compound, space group, method, result
LaMnNi3Al, #187, r²SCAN, mean Bader effective charge QB of La 1.39 e; mean Bader effective charge QB of Mn 0.33 e; mean Bader effective charge QB of Ni -1.02 e; mean Bader effective charge QB of Al 1.35 e
CoV5O12, #1, r2SCAN+U, mean Bader effective charge QB of Co 1.51 e; mean Bader effective charge QB of V 2.21 e; mean Bader effective charge QB of O -1.05 e
GeO, Pbcm, r2SCAN+rVV10, mean Bader effective charge QB of Ge 1.31 e; mean Bader effective charge QB of O -1.31 e
BaAu2, #191, r²SCAN, mean Bader effective charge QB of Ba 1.38 e; mean Bader effective charge QB of Au -0.69 e
VNi6Cu, #187, r²SCAN, mean Bader effective charge QB of V 1.13 e; mean Bader effective charge QB of Ni -0.20 e; mean Bader effective charge QB of Cu 0.10 e
Ag2PuI6, #146, r2SCAN+rVV10, mean Bader effective charge QB of Ag 0.40 e; mean Bader effective charge QB of Pu 1.80 e; mean Bader effective charge QB of I -0.43 e
ordered LiI0.8Br0.2, #156, r2SCAN+rVV10, mean Bader effective charge QB of Li 0.89 e; mean Bader effective charge QB of I -0.89 e; mean Bader effective charge QB of Br -0.91 e
La3ZnN, #127, r2SCAN+rVV10, mean Bader effective charge QB of La 1.16 e; mean Bader effective charge QB of Zn -1.64 e; mean Bader effective charge QB of N -1.84 e
C9H13ClN2O6, #4, r2SCAN+rVV10, mean Bader effective charge QB of C 0.31 e; mean Bader effective charge QB of H 0.35 e; mean Bader effective charge QB of O -0.98 e; mean Bader effective charge QB of N -0.39 e; mean Bader effective charge QB of Cl -0.75 e
SrCaRh2Ge2, #99, r²SCAN, mean Bader effective charge QB of Sr 1.28 e; mean Bader effective charge QB of Ca 1.32 e; mean Bader effective charge QB of Rh -0.68 e; mean Bader effective charge QB of Ge -0.62 e
Ti3P2S8, #164, r2SCAN+rVV10, mean Bader effective charge QB of Ti 1.75 e; mean Bader effective charge QB of P 0.89 e; mean Bader effective charge QB of S -0.88 e
PdTh2Se4, #43, r2SCAN+rVV10, mean Bader effective charge QB of Pd -0.26 e; mean Bader effective charge QB of Th 2.20 e; mean Bader effective charge QB of Se -1.04 e
VMo2Cr, #216, r²SCAN, mean Bader effective charge QB of V 0.69 e; mean Bader effective charge QB of Mo -0.39 e; mean Bader effective charge QB of Cr 0.08 e
Ni8Si2P, #71, r²SCAN, mean Bader effective charge QB of Ni -0.09 e; mean Bader effective charge QB of Si 0.53 e; mean Bader effective charge QB of P -0.36 e
C12H13N3O, #2, r2SCAN+rVV10, mean Bader effective charge QB of C 0.34 e; mean Bader effective charge QB of H 0.08 e; mean Bader effective charge QB of O -1.22 e; mean Bader effective charge QB of N -1.29 e
BaAuScS3, #11, r²SCAN, mean Bader effective charge QB of Ba 1.49 e; mean Bader effective charge QB of Au -0.01 e; mean Bader effective charge QB of Sc 1.87 e; mean Bader effective charge QB of S -1.12 e
SrPd4Si4, #137, r²SCAN, mean Bader effective charge QB of Sr 1.42 e; mean Bader effective charge QB of Pd -0.69 e; mean Bader effective charge QB of Si 0.33 e
Ga2Ti2O7, P21/c, r²SCAN, mean Bader effective charge QB of Ga 2.01 e; mean Bader effective charge QB of Ti 2.29 e; mean Bader effective charge QB of O -1.23 e
Ba3PdSb2, #62, r2SCAN+rVV10, mean Bader effective charge QB of Ba 1.23 e; mean Bader effective charge QB of Pd -0.78 e; mean Bader effective charge QB of Sb -1.46 e
CsK2At3, #164, r2SCAN+rVV10, mean Bader effective charge QB of Cs 0.79 e; mean Bader effective charge QB of K 0.82 e; mean Bader effective charge QB of At -0.81 e
SrAg4Al4, #87, r²SCAN, mean Bader effective charge QB of Sr 1.47 e; mean Bader effective charge QB of Ag -1.50 e; mean Bader effective charge QB of Al 1.13 e
Y2FeIr3, #166, r²SCAN, mean Bader effective charge QB of Y 1.67 e; mean Bader effective charge QB of Fe 0.36 e; mean Bader effective charge QB of Ir -1.23 e
NH4(H2O2)F, #62, r2SCAN+rVV10, mean Bader effective charge QB of N -1.21 e; mean Bader effective charge QB of H 0.56 e; mean Bader effective charge QB of O -0.67 e; mean Bader effective charge QB of F -0.80 e
CsNi(SCN)3, #14, r²SCAN, mean Bader effective charge QB of Cs 0.88 e; mean Bader effective charge QB of Ni 1.17 e; mean Bader effective charge QB of C 0.56 e; mean Bader effective charge QB of N -1.41 e; mean Bader effective charge QB of S 0.16 e
tetragonal CsAgCl2, -, r2SCAN+rVV10, mean Bader effective charge QB of Cs 0.86 e; mean Bader effective charge QB of Ag 0.55 e; mean Bader effective charge QB of Cl -0.71 e
ScZn17Al, R3m, r²SCAN, mean Bader effective charge QB of Sc 1.51 e; mean Bader effective charge QB of Zn -0.12 e; mean Bader effective charge QB of Al 0.58 e
CuPt-ordered GaAlAs2, R3m, r²SCAN, mean Bader effective charge QB of Ga 0.77 e; mean Bader effective charge QB of Al 2.08 e; mean Bader effective charge QB of As -1.43 e
SrZnV(PO4)2, #2, r2SCAN+U, mean Bader effective charge QB of Sr 1.71 e; mean Bader effective charge QB of Zn 1.40 e; mean Bader effective charge QB of V 1.55 e; mean Bader effective charge QB of P 3.87 e; mean Bader effective charge QB of O -1.55 e
SrLaPS, #160, r2SCAN+rVV10, mean Bader effective charge QB of Sr 1.48 e; mean Bader effective charge QB of La 1.78 e; mean Bader effective charge QB of P -1.81 e; mean Bader effective charge QB of S -1.45 e
BaPdIn2Sn, #107, r²SCAN, mean Bader effective charge QB of Ba 1.26 e; mean Bader effective charge QB of Pd -0.93 e; mean Bader effective charge QB of In 0.13 e; mean Bader effective charge QB of Sn -0.58 e
Sc2Zn2Sn, #127, r²SCAN, mean Bader effective charge QB of Sc 1.48 e; mean Bader effective charge QB of Zn -1.03 e; mean Bader effective charge QB of Sn -0.89 e
TlIn2F4, #1, r²SCAN, mean Bader effective charge QB of Tl 0.81 e; mean Bader effective charge QB of In 1.20 e; mean Bader effective charge QB of F -0.80 e